Calculated properties

LaPd4Ag (F-43m) / PBEsol / bulk modulus: 138 GPa
CoNi4Cu3 (Cmmm) / PBEsol / volume: 10.7 Å³ per atom
CaLiP (P63/mmc) / LDA / volume: 18.1 Å³ per atom
CsMg4PAs2 (P4/mmm) / PBEsol / volume: 25.7 Å³ per atom
AgSnBi2Te4 (P2/m), at 8 GPa / r2SCAN / lattice constant a: 7.192 Å / lattice constant b: 4.506 Å / lattice constant c: 7.335 Å / density: 8.700 g/cm³ / mean distance to the nearest neighbour: 2.972 Å / shortest distance from Bi to its first shell of neighbours: 3.049 Å
Zr3TaC2N2 (R-3m), (0001)-plane biaxial strain: +2% / r2SCAN / volume: 12.4 Å³ per atom
Co3Pt4Cu5 (P3m1), +1.5% uniaxial strain along [11-20], other dimensions held / PET-OMat-S (machine-learned potential) / energy relative to the unstrained cell: 2.742 meV/atom / uniaxial stress, positive in tension: 4.318 GPa
Ca2LaPt2PdGe3 (Amm2) / HSE06 / computed band gap: 0.00 eV
Mn5FePt2Ni8 (P-1), -2% biaxial strain in the (001) plane / r2SCAN / density of states within about 0.4 eV of the Fermi level: 0.540 states/eV per atom / spin polarisation near the Fermi level: -37.64 % / largest spin moment on one atom: 3.748 μB
Fe4Co4PtNi (Amm2), at 5 GPa / PBEsol / largest spin moment on one atom: 2.570 μB
TaMnNi5Rh (Pmmm), -1.6% [010] uniaxial strain / r2SCAN / volume: 12.0 Å³ per atom
NbW3Se6Te2 (P-6m2) / rev-vdW-DF2 / energy of formation: -0.48 eV per atom
SbNO (Cc) / MACE-MPA-0 (machine-learned potential) / bulk modulus: 30 GPa
ZrTa6C7 (C2/m) / r2SCAN / density of states within about 0.4 eV of the Fermi level: 0.282 states/eV per atom
Ba3La3LuO9 (R3) / r2SCAN / mean electron mass: 0.55 electron masses
RuCo2NiAl2 (P3m1), at 5 GPa / HSE06 / net moment: 0.50 μB per atom